Calculated properties

DD-RSH-CAM predicts that a Re substitutional on Al (Re$_{Al}$) in Al$_3$As$_4$In (space group No. 215) (ordered alloy) has a d$_{min}$(Re–As), q = -1 of 2.55 angstrom and a Re dopant offset from the lattice site at q = -1 of 0.00 angstrom.